DFT results

With DFT-HSE06, we obtain for a Si dangling bond (backed by three C) with added CH3 near the interface of SiO2 on the polar faces of 4H-SiC (0.8 Å into the 4H-SiC from interface 1, the Si face, (0001), of 4H-SiC against SiO2) (remark: one site in one model; the site was built around H, so may be tight; a lower structure may be missing; its depth differs with its charge; not checked against measurements) a BE relative to a free CH3 radical (positive = bound), charge state 0 initial and final of 1.58 eV, a binding energy (positive if bound) relative to a free CH3 radical (Fermi level at the VBM of 4H-SiC) of -0.14 eV, a binding energy (positive if bound) relative to a free CH3 radical (Fermi level at mid-gap of 4H-SiC) of 1.42 eV and a binding energy (positive if bound) relative to a free CH3 radical (Fermi level at the CBM of 4H-SiC) of 1.49 eV.